{"compound": "amorphous InGaZnO4", "system": "O vacancy holding two H (charge +1; as two H on metals; the missing O was bonded to 2 In, 1 Ga and 1 Zn; nearest metals In at 2.1 Å, Zn at 2.2 Å, Ga at 2.3 Å, In at 2.7 Å and Zn at 3.1 Å)", "method": "DFT-HSE06", "remark": "not checked against measurements; a learned potential made the glass; the structure isn't a minimum in HSE06", "energy with respect to the mean of the two adjacent charge states (positive means this state is never stable) [eV]": 2.17}